Calculations on wurtzite Zn0.67Mg0.33O with Sc on 8.33% of the cation sites and compensating vacancies on 4.17% of the cation sites (stress-free, one quasi-random Zn26Mg16Sc4O48 cell, single domain) with PBEsol (remark: not checked against measurements; functionals disagree widely) yield a piezoelectric tensor component e33 of 2.10 C m⁻².

Calculations on P21/c-phase ZrO2 with an uncompensated oxygen-vacancy concentration of 1.56% of oxygen sites (epitaxially constrained to the polar phase's +2% biaxially strained (111) plane, in its own most stable orientation, Zr32O63 cell) with LDA (remark: not checked against measurements) yield a total energy difference with respect to the Pca2_1 ferroelectric film of -13.9 meV per formula unit.

Calculations on a surface Ag atom (bonded to 9 Ag, and to Mo of the adsorbate; 0.2 Å below the adsorbate-free surface's top heavy atom) beside the adsorbed product of the step MoCl5 → MoCl4* + Cl* on bare Ag(111) (coverage 0.87 per nm²) with r²SCAN ΔSCF on r²SCAN+rVV10 geometries (remark: its lab check passed, but had no case like this; may be in another magnetic state; the product may have lower forms) yield an Ag 3d5/2 core-level binding energy relative to E_F (calibrated against one experimental peak) of 366.78 eV, an E_B(Ag 3d5/2) − E_B(substrate Ag 3d5/2) of -1.53 eV, an initial-state contribution to the Ag 3d5/2 core-level shift relative to the substrate peak of 0.09 eV and a relaxation contribution to the Ag 3d5/2 chemical shift with respect to the substrate peak of -1.62 eV.

Calculations on the band of the rock of CH3 bonded to N (mixed with the N-C stretch of CH2 bonded to C and N; the higher in wavenumber of 2 such; 2 modes per cell) at the reacting site after the step Ge-H* + Hf(NEtMe)4 → Ge-Hf(NEtMe)3* + HNEtMe on Ge(100)-(2×1), with one H on each dimer atom (1.3 nm² cell) with r²SCAN+rVV10 (remark: the product may have lower forms) yield a harmonic vibrational frequency of the band's lowest mode of 1240 cm-1, a highest harmonic frequency in the band of 1257 cm-1, a harmonic wavenumber ν̃ probed by a surface-normal electric field of 1241 cm-1 and a ν̃_harm for in-plane polarised light of 1255 cm-1.